Simulation summary

amorphous form of InGaZnO4, 12 O atoms (those within 4 Å of the defect) at an O vacancy (charge +2; the missing O was bonded to 2 In and 2 Zn; nearest metals Zn at 2.1 Å, In at 2.3 Å, In at 2.4 Å, Zn at 2.6 Å and Ga at 3.2 Å) by DFT-r2SCAN (remark: not checked against measurements; a learned potential made the glass; without the cell's charged background, about 0.2 eV higher per unit of positive charge) -> mean O 1s binding energy shift in the initial-state approximation, relative to the same atoms without the defect 0.42 eV